Computed values

* Mg<sub>3</sub>La<sub>4</sub>Co<sub>2</sub> (110) (P2/m, monoclinic), 9.9 Å film: PBEsol+DMFT highest long-lived on-site d-electron moment in the paramagnetic (PM) phase 0.132 μ_B, largest instantaneous d-shell magnetic moment 1.448 μ_B, quasi-particle mass in units of the bare band mass 1.065
* TiCuAu8 (C2/m): PBEsol+DMFT highest long-lived on-site d-electron moment in the paramagnetic (PM) phase 0.296 μ_B, largest instantaneous d-shell magnetic moment 1.677 μ_B, quasi-particle mass in units of the bare band mass 1.147
* RuIr<sub>2</sub>Co<sub>2</sub> (P-3m1, trigonal): PBEsol+DMFT highest long-lived on-site d-electron moment in the paramagnetic (PM) phase 0.766 μ_B, largest instantaneous d-shell magnetic moment 1.623 μ_B, quasi-particle mass in units of the bare band mass 1.961
* Ca<sub>3</sub>MnN<sub>4</sub> (Pmn2<sub>1</sub>, orthorhombic), Na atom occupying a Ca lattice site (Na<sub>Ca</sub>) (site 1 of 2), 1 in 12: PBEsol+DMFT highest long-lived on-site d-electron moment in the paramagnetic (PM) phase 1.445 μ_B, largest instantaneous d-shell magnetic moment 2.138 μ_B